First-principles data

Li6Ag2Sn [R-3m, rhombohedral] was studied in r2SCAN+rVV10, where its elongation of the equilibrium shape equals 1, its flatness of the equilibrium shape equals 1.023, its share of the equilibrium shape on its main form of face equals 25 %, its mean surface energy of the equilibrium shape equals 0.71 J/m², its formation energy of a 5 nm particle equals -0.146 eV per atom and its sphericity of the equilibrium shape equals 0.97.
Within the study of adsorption in HSE06+D4 (starting from r2SCAN's structures), the (001) ScCu5Ga7 surface [Imm2, orthorhombic] is found to have an adsorption energy of S by HSE06+D4 of -1.94 eV.
CrZrTe4 [P2/m] was studied in rev-vdW-DF2, where its formation energy equals -0.50 eV per atom.
Ag8Hf4TaO4(PO4)7 [P1, triclinic] was studied in r2SCANh, where its calculated band gap equals 3.46 eV.
ordered Ti2Ga0.5Al0.5N [P-6m2, hexagonal] was studied in r2SCAN meta-GGA, where its formation energy equals -1.31 eV per atom.
The He interstitial (He(i)) in IrPt2 [P-3m1, trigonal] was studied in r2SCAN meta-GGA, where its binding energy of one added He atom equals -5.12 eV, its volume that one added He atom takes up equals 9.3 Å³ and its change of the cell's net moment with one He atom added equals 0.00 μB.
low-pressure magnesium boronitride was studied in r2SCAN+rVV10, where its elongation of the equilibrium shape equals 1.987, its flatness of the equilibrium shape equals 1, its share of the equilibrium shape on its main form of face equals 48 %, its mean surface energy of the equilibrium shape equals 1.52 J/m², its formation energy of a 5 nm particle equals -0.909 eV per atom and its sphericity of the equilibrium shape equals 0.90.
The O interstitial (O(i)) in Nb2Te3 [C2/m, monoclinic] was studied in r2SCAN meta-GGA, where its binding energy of one added O atom equals 1.89 eV, its volume that one added O atom takes up equals 89.1 Å³ and its change of the cell's net moment with one O atom added equals -1.77 μB.
Fe2Al3Si [P4mm, tetragonal] was studied in r2SCAN meta-GGA (remark: the magnetic order is undecided), where its net magnetic moment equals 0.17 μB per atom.
LaPd2Al2 [P4/nmm] was studied in r2SCAN+rVV10, where its density equals 6.90 g/cm³, its energy above competing phases equals 7 meV/atom, its cohesive energy equals 4.99 eV/atom and its states at Fermi level equals 0.71 per eV per atom.
chalcopyrite silver gallium ditelluride was studied in HSE06 with spin-orbit coupling where it matters, averaged at 300 K, over all directions, where its mean hole mass in HSE06 equals 0.36 mₑ.
Ra2Mg16Ga [R3m, rhombohedral] (compare: mixture) was studied in PBEsol against the same mixture, where its energy in PBEsol above the mixture of its competing phases equals 11 meV per atom.